crystal; method; remark; ΔE of dissociation at 0 K [eV]
gas-phase dissociation AlMe3(C2H4)⁺ → AlMe3 + C2H4⁺; ωB97M-V//ωB97X-D3(BJ); not checked against measurements; 2.20
gas-phase dissociation GaMe2(OAc)⁻ (rearranged) → GaMe2⁻ + OAc; ωB97M-V//ωB97X-D3(BJ); "not checked against measurements; the ion is at best metastable"; 3.90